An O atom (bonded to 1 In and 3 Zn; 2.92 Å from the defect) at an O vacancy (charge 0; the missing O was bonded to 2 Ga and 1 Zn; nearest metals Ga at 1.6 Å, Zn at 1.6 Å, Ga at 1.7 Å, Zn at 3.1 Å and In at 3.3 Å) in amorphous InGaZnO4 was studied in DFT (r2SCAN) (remark: such values missed their lab check; a learned potential made the glass), where its nuclear quadrupole coupling constant C_Q of ¹⁷O equals -1.87 MHz and its EFG tensor asymmetry equals 0.66.